Simulation summary

SiF2 adsorbed on Si-terminated HfSi(210) (axes b < c < a) was studied in RPBE//rev-vdW-DF2 (remark: the same calculation in rev-vdW-DF2 missed its lab check on binding energies), where its ΔG_ads (harmonic approximation, 200 °C, 10 Pa) equals -0.06 eV, its ΔG_ads (harmonic approximation, 300 °C, 10 Pa) equals 0.20 eV and its ΔG_ads (harmonic approximation, 400 °C, 10 Pa) equals 0.45 eV.

CH3N(CH3)CH2C(CH3)O adsorbed on Al/Cu-terminated η2-CuAl(001) (axes b < c < a) was studied in RPBE//rev-vdW-DF2 (remark: the same calculation in rev-vdW-DF2 missed its lab check on binding energies), where its ΔG_ads (harmonic approximation, 200 °C, 10 Pa) equals 0.32 eV, its ΔG_ads (harmonic approximation, 300 °C, 10 Pa) equals 0.65 eV and its ΔG_ads (harmonic approximation, 400 °C, 10 Pa) equals 0.97 eV.

Al(N(CH3)2)2(CH3) adsorbed on Al-terminated D023-ZrAl3(110) was studied in RPBE//rev-vdW-DF2 (remark: the same calculation in rev-vdW-DF2 missed its lab check on binding energies), where its ΔG_ads (harmonic approximation, 200 °C, 10 Pa) equals 0.33 eV, its ΔG_ads (harmonic approximation, 300 °C, 10 Pa) equals 0.66 eV and its ΔG_ads (harmonic approximation, 400 °C, 10 Pa) equals 0.99 eV.

N2H4/Rh(100) was studied in rev-vdW-DF2 (remark: this method missed its lab check on binding energies), where its ΔG_ads (harmonic approximation, 200 °C, 10 Pa) equals -0.39 eV, its ΔG_ads (harmonic approximation, 300 °C, 10 Pa) equals -0.13 eV and its ΔG_ads (harmonic approximation, 400 °C, 10 Pa) equals 0.12 eV.

Within RPBE//rev-vdW-DF2, AlCpI2 adsorbed on Al-terminated NiAl(100) (remark: the same calculation in rev-vdW-DF2 missed its lab check on binding energies; an adsorbate's ring lies on the surface, and has nearly left its metal) is found to have a ΔG_ads (harmonic approximation, 200 °C, 10 Pa) of -0.31 eV, a ΔG_ads (harmonic approximation, 300 °C, 10 Pa) of 0.01 eV and a ΔG_ads (harmonic approximation, 400 °C, 10 Pa) of 0.33 eV.

CH3NCH2 adsorbed on the Al/Ru-terminated RuAl(110) surface was studied in rev-vdW-DF2 (remark: this method missed its lab check on binding energies), where its ΔG_ads (harmonic approximation, 200 °C, 10 Pa) equals -0.59 eV, its ΔG_ads (harmonic approximation, 300 °C, 10 Pa) equals -0.31 eV and its ΔG_ads (harmonic approximation, 400 °C, 10 Pa) equals -0.03 eV.

Within rev-vdW-DF2, CH2CCHNH2 on Al/Cu-terminated θ-CuAl2(101) (remark: this method missed its lab check on binding energies) is found to have a ΔG_ads (harmonic approximation, 200 °C, 10 Pa) of -0.72 eV, a ΔG_ads (harmonic approximation, 300 °C, 10 Pa) of -0.42 eV and a ΔG_ads (harmonic approximation, 400 °C, 10 Pa) of -0.12 eV.

Al(acac)(CH3)2 adsorbed on Pt(111) (acac: acetylacetonate) was studied in rev-vdW-DF2 (remark: this method missed its lab check on binding energies; a bond is so stretched that an adsorbate may be little more than its pieces; some starts fell apart, so it may be short-lived), where its ΔG_ads (harmonic approximation, 200 °C, 10 Pa) equals -0.18 eV, its ΔG_ads (harmonic approximation, 300 °C, 10 Pa) equals 0.15 eV and its ΔG_ads (harmonic approximation, 400 °C, 10 Pa) equals 0.47 eV.